First-principles data

compound  case  theory  remark  apparent barrier (transition state vs. separated reactants) [eV]  barrier height measured from the adsorbed state [eV]
bare Cu(111) surface  reaction [C5H7O2]* + Hf(NEtMe)4 → NEtMe* + [C5H7O2]Hf(NEtMe)3* (Hf(NEtMe)4 = tetrakis(ethylmethylamido)hafnium) at a full inhibitor layer of acetylacetone (enol) (bound by Hacac → C5H7O2* + ½ H2; 2.7 per nm²), less one molecule per cell,, 1.48 nm² supercell  optB88-vdW//r2SCAN+rVV10  not checked against measurements; from a constrained structure, not a true saddle  -1.26  0.17